Calculated properties

crystal, case, theory, remark, quadrupole coupling C_Q of ¹⁷O [MHz]
amorphous InGaZnO4 (cooled at 270 K/ps), "O atom (bonded to 1 Ga and 2 Zn; 3.02 Å from the defect) at interstitial H (charge +1; as a hydroxyl; nearest metals Zn at 2.4 Å, Zn at 2.5 Å, Ga at 2.6 Å, In at 2.8 Å and Zn at 2.8 Å)", HSE06 on r2SCAN geometries, such values missed their lab check; a learned potential made the glass; includes a lasting rearrangement of the glass, 5.73